Simulation summary

According to MEAM (force field), the (111) facet of Co (cobalt metal) [Fm3̄m, #225] (10.0 Å slab) has a surface energy of 2.09 J/m2. When Co (Fm-3m) is measured, the mean surface energy is 2.282 J/m² (high temperature, near melting point).
According to MS-B86bl, the InSc₂N₃(100) surface [P4/nmm, #129] (9.6 Å slab) (remark: doubtful: it includes the strain energy of another functional's geometry) has a surface energy of 2.24 J/m2.
According to r2SCAN+rVV10, the (100) surface of YNi2Sb2 [P4/nmm] (4.4 Å film) has a surface energy of 0.85 J/m2.
According to r2SCAN, the (111) surface of UAl3 [Pm-3m] (9.7 Å film) (remark: not the ground state; doubtful) has a surface energy of 1.51 J/m2.
At the HISS level, the Mo₆WTa₅(001) surface [Immm, #71] (13.5 Å slab) (remark: doubtful: it includes the strain energy of another functional's geometry) shows a surface energy of 3.23 J/m2.
At the r2SCAN level, the Co₃Rh(0001) surface [P6₃/mmc, #194] (6.1 Å slab) shows a surface energy of 2.17 J/m2.
According to r2SCAN+rVV10, the (100) facet of LuScO₃ (lutetium scandium oxide) [Pnma, #62] (8.4 Å slab) has a surface energy of 1.73 J/m2.
At the MS-PBEl level, the Nb₂CSb(112̄0) surface [R3̄m, #166] (9.8 Å slab) (remark: doubtful: it includes the strain energy of another functional's geometry) shows a surface energy of 1.95 J/m2.
According to LDA, the AlGaCu(100) surface [P4/nmm, #129] (4.1 Å slab) (remark: doubtful: it includes the strain energy of another functional's geometry) has a surface energy of 1.29 J/m2.
At the HSE06 level, the Ca₂RaAs₂(112̄0) surface [P3̄m1, #164] (4.9 Å slab) shows a surface energy of 0.62 J/m2.
At the HSE12s level, the YB₂C(100) surface [Pbam, #55] (13.4 Å slab) (remark: doubtful: it includes the strain energy of another functional's geometry) shows a surface energy of 2.59 J/m2.
According to PBEsol, the Ca₃Sr₂Ba(110) surface [P4/mmm, #123] (6.5 Å slab) (remark: doubtful: the cells may differ in a second way, such as a distortion that only some of them made, so their differences needn't come from the stated change) has a surface energy of 0.41 J/m2.